Simulation summary

With DFT-PBEsol, we obtain for CaBiAsO6 (space group P312) a longitudinal wave velocity of the polycrystalline aggregate of 5.326 km s⁻¹, a transverse acoustic velocity v_T in polycrystalline form of 2.889 km s⁻¹ and an elastic Debye temperature θ_D of 407.0 K.

Calculations on TiRhAl5 (space group P4/mmm) with DFT-PBEsol yield a bulk modulus of 122 GPa.

Calculations on AlB2-type CaSi2 (space group P6/mmm) with DFT-HSE06 yield a frequency of the lowest Γ-point optical mode (negative values denote imaginary frequencies) of -87.71 cm^-1.

Calculations on SrCaMgAsSb (space group Cmc21) with DFT (LDA) yield a theoretical energy gap of 0.87 eV.

With DFT-PBEsol, we obtain for CsLiPdF6 (space group P312) (remark: without LO-TO splitting) a maximum zone-center phonon frequency (no LO-TO splitting) of 596 cm^-1.

Calculations on Rb2PdCuF6 (space group Fm-3m) (keeping the Rb2PdAgF6 lattice) with r²SCAN+rVV10 (remark: doubtful: the cells may be in different spin or electronic states, so their differences needn't come from the stated change) yield a density of states N(E) averaged over approximately E_F ± 0.2 eV of 0.287 states/eV per atom.

With LAK, we obtain for Li2Mg2TlGaO6 (space group C2) (remark: doubtful: it includes the strain energy of another functional's geometry) an enthalpy of formation of -2.12 eV/atom.

With DFT-PBEsol, we obtain for ordered Cd0.5Zn0.5In2O4 (space group F-43m) a theoretical smallest valence-to-conduction band gap at the same k-point of 1.129 eV.

With SevenNet-l3i5 (machine-learned potential), we obtain for Ba2YO3F (space group P4/nmm) a mean atomic volume of 19.4 Å³ per atom.

Calculations on BaAu2SiTe3Se (space group Cm) with DFT-HSE06 yield a mean atomic volume of 30.6 Å³ per atom.

With DFT-PBEsol, we obtain for tetragonal platinous sulfide a theoretical energy gap of 0.52 eV. In experiments on PtS (P42/mmc), the optical gap is 0.8 eV (298 K).

Calculations on HfSnSe2Te2 (space group C2/m) with DFT-HSE06 yield a density of states N(E) averaged over approximately E_F ± 0.2 eV of 0.312 states/eV per atom.

Calculations on K2ScF5 (space group P4/mmm) with DFT-PBEsol yield a mean atomic volume of 18.7 Å³ per atom.

With DFT-r2SCAN, we obtain for ω-zirconium (space group P6/mmm) (remark: doubtful: two programs disagree under PBEsol) a ρ_c (phonon-limited, 300 K) of 39.80 μΩ cm. When Zr (hcp, P63/mmc) is measured, the resistivity is 40 μΩ cm (293 K).

With DFT-r2SCAN, we obtain for Y2C3N6 (space group C2/m) a frequency of the lowest Γ-point optical mode (negative values denote imaginary frequencies) of 110.5 cm^-1, an average lattice thermal conductivity at 300 K of 9.566 W/(m K) and a directionally averaged lattice thermal conductivity at 300 K without isotope scattering of 9.571 W/(m K).

Calculations on Ga5PAs4 (space group I-4m2) (+1.6% biaxial strain in the (001) plane, other dimensions held) with PET-MAD-S 1.6 (machine-learned potential) yield an E_strained − E_unstrained of 5.149 meV atom⁻¹ and an average in-plane normal stress (+ tensile, − compressive) of 2.241 GPa.